Calculated properties

aminated m-HfO2(001) with 3.8 bridging NH2/nm² and 3.8 bridging OH/nm², reaction O-H* + Hf(NMe2)4 → O-Hf(NMe2)3* + HNMe2 (Hf(NMe2)4 = tetrakis(dimethylamido)hafnium), 1.06 nm² periodic slab model by r2SCAN+rVV10 (remark: crowded by its periodic images; the slab has a lower form) -> dTS(H–N) of the bond formed in the reaction 1.36 angstrom, dTS(Hf–O) of the bond formed in the reaction 2.13 angstrom, O–H separation at the saddle point for the bond that breaks 1.17 angstrom, Hf–N separation at the saddle point for the bond that breaks 2.19 angstrom, lower limit of the transition-state imaginary frequency 630 cm-1, zero-point energy difference between the transition state and the separated reactants 0.04 eV